LDA on r²SCAN+rVV10 geometries predicts that an unsupported 6-cation-layer (001) slab cleaved from ferroelectric o-ZrO₂ (Pca21) (polar c axis, 2 F⁻ adsorbed on the positive surface and 2 O replaced by F on the negative surface per 27 Å² cell, faces labeled by the as-cut polarization) (remark: not checked against measurements; the film left that phase as it relaxed, and what it became depends on the search) has a surface excess energy per unit area, averaged over the top and bottom surfaces and referenced to the crystal and free HF and H₂O at 0 K of -0.124 J m⁻², an energy with respect to the bulk monoclinic (P21/c) phase and isolated HF and H₂O molecules at 0 K of 5.7 meV per cation and a vacuum level on the side the polarization points toward minus that on the opposite side of 0.00 eV.
ωB97M-V/C-PCM//B3LYP-D4 gives the aqueous SiH(SiH₃)₂-H + OH⁻ reaction (Si-H cleavage, Si cluster model) (6 extra explicit H2O, [etchant] = 1 M, associative pathway) (remark: this method missed its lab check) a G(reactant complex) − G(separated reactants) at 25 °C of 34.8 kJ mol⁻¹, an activation free energy from the separated reactants to the first transition state (Si–O bond formation) at 25 °C of 48.6 kJ mol⁻¹, a relative Gibbs energy of the intermediate adduct (25 °C, separated reactants taken as zero) of 33.0 kJ mol⁻¹, a Gibbs free energy of TS2 (Si–H bond cleavage with H transfer) relative to the separated reactants at 25 °C of 73.7 kJ mol⁻¹ and a Gibbs free energy change from the separated reactants to the product complex at 25 °C of -54.1 kJ mol⁻¹.